formula & symmetry & case & lab value & theory & remark & ionization energy [eV] \\
\hline
rutile HfO2 (0 0 1) surface & - & film 6.4 angstroms in thickness & - & GGA-PBEsol & - & 6.50 \\
VTaO5 (0 1 0) surface & P21/m, no. 11 & film 5.6 angstroms in thickness & - & GGA-PBE & - & 6.91 \\
wurtzite BP (10-10) surface & P63mc, no. 186 & film 5.5 angstroms in thickness & - & TPSS & - & 5.41 \\
orthorhombic MgSiN2 & Pna21 & (010) surface, 6.5 Å film & - & rev-vdW-DF2 & - & 5.66 \\
SnAg2BaS4 (0 1 0) surface & I222, no. 23 & film 3.6 angstroms in thickness & - & WC & - & 5.89 \\
SiGeN2O & P21 & (100) surface, 14.5 Å film & - & HSE06@PBE & - & 7.76 \\
SnTe & R-3m, no. 166 & 2D sheet, number of layers: 2 & - & r²SCAN & - & 4.31 \\
ZnO & F-43m & (110) surface, 8.2 Å film & ZnO (P63mc): ionisation energy 7.3 eV (n-type, photoelectric emission) & GGA-PBE & - & 5.96 \\
Pb3STe2 (1 0 0) surface & I4/mmm, no. 139 & film 11.1 angstroms in thickness & - & GGA-PBEsol & - & 4.47 \\
Al2CS (11-20) surface & R3m, no. 160 & film 10.4 angstroms in thickness & - & DFT-LDA & - & 4.79 \\
ordered Ga0.75Al0.25As (11-20) surface & R3m, no. 160 & film 8.0 angstroms in thickness & - & DFT-LDA & - & 5.12 \\
ZnCdMg2O4 (11-20) surface & P3m1, no. 156 & film 5.0 angstroms in thickness & - & PBE+D3 & - & 5.64 \\
ordered Sc0.6Al0.4N (1 0 0) surface & C2/m, no. 12 & film 17.6 angstroms in thickness & - & r²SCAN & - & 4.10 \\
AlGaO3 (11-20) surface & R-3, no. 148 & film 7.4 angstroms in thickness & - & r²SCAN & - & 7.31 \\
ScPO4 & I-4 & (100) surface, 5.7 Å film & - & PBE0 & - & 9.35 \\
Na2HCl & - & (11-20) slab, slab thickness ca. 7 Å, Miller indices {110} in the underlying cubic lattice, I substitution at the outermost Cl positions & - & HSEsol & - & 6.04 \\
GeCrTe3 & - & sheet & - & DFT-LDA & - & 4.97 \\
Rb2PdC2 & P-3m1 & (11-20) surface, 10.9 Å film & - & r²SCAN & - & 2.28 \\
ordered Ge0.5Si0.5O2 (1 1 0) surface & C2221, no. 20 & film 15.2 angstroms in thickness & - & revTPSS & - & 8.31 \\
In2GaAl2As5 & Cm & (010) surface, 8.3 Å film & - & HSE06@PBE & - & 5.50 \\
corundum-type Ga2O3 (0001) surface & - & film 9.1 angstroms in thickness & - & GGA-PBE & - & 6.83 \\
MgZnO2 & Pmmn & (010) surface, 6.4 Å film & - & HSE06@PBE & - & 6.55 \\
Ga2CaGeTe (11-20) surface & P63mc, no. 186 & film 4.2 angstroms in thickness & - & GGA-PBE & - & 4.24 \\
3R-MoSe2 & - & 2D sheet, number of layers: 3 & - & rev-vdW-DF2 & doubtful & 4.99 \\
Tl2VCS & P-6m2 & (11-20) surface, 3.5 Å film & - & r²SCAN & - & 3.71 \\
brookite TiO2 & Pbca & (010) surface, 4.6 Å film & TiO2 (phase not stated): ionisation energy 7.3 eV & GGA-PBEsol & - & 8.09 \\
GaCa4LiAs4 (0 1 0) surface & Cm, no. 8 & film 6.4 angstroms in thickness & - & HSE06@PBE & - & 3.96 \\
Al3Se2S & - & 2D sheet & - & r²SCAN & - & 6.13 \\
CaMg2Sb2 & P-3m1 & (0001) surface, 22.7 Å film & - & HSE06@PBE & - & 4.24 \\
ScInO3 (0 0 1) surface & C2/m, no. 12 & film 13.1 angstroms in thickness & - & GGA-PBE & - & 6.48 \\
1T-MnLi2O2 (0001) surface & - & film 15.7 angstroms in thickness & - & GGA-PBE & - & 1.56 \\
α-V2O5 (0 1 0) surface & - & film 17.3 angstroms in thickness & - & GGA-PBE & - & 6.64 \\